Computed values

| crystal | system | theory | remark | result |
|---|---|---|---|---|
| otherwise hydrogen-covered silicon (001)-(2×1) surface with SB steps in the rebonded configuration | reaction P(SiH3)3(g) → P(SiH3)2* + SiH3* (dissociative adsorption) at two neighbouring rebonded atoms at a step's foot (bare Si and bare Si), 4.73 nm² cell | transition-state theory on HSE06-D3(BJ)//r2SCAN+rVV10 | r2SCAN+rVV10 missed its lab check on barriers | log10 of the rate constant of crossing the barrier in s⁻¹ (from the adsorbed state, 400 °C) 12.0; log10 of the rate constant of crossing the barrier in s⁻¹ (from the adsorbed state, 600 °C) 12.1; log10 of the rate constant of crossing the barrier in s⁻¹ (from the adsorbed state, 800 °C) 12.2; log10 of the rate constant of crossing the barrier in s⁻¹ (from the adsorbed state, 1000 °C) 12.2 |
| clean Si(001)-2x1 | reaction Ge2H6(g) → Ge2H5* + H* (dissociative adsorption; Ge2H5 goes to the Ge atom and H to the Si atom) at neighbouring atoms of two dimers in one row (bare Si and bare Ge), 2.36 nm² cell | transition-state theory on HSE06-D3(BJ)//r2SCAN+rVV10 | r2SCAN+rVV10 missed its lab check on barriers | log10 of the rate constant of crossing the barrier in s⁻¹ (from the adsorbed state, 800 °C) 9.9; log10 of the rate constant of crossing the barrier in s⁻¹ (from the adsorbed state, 1000 °C) 10.2 |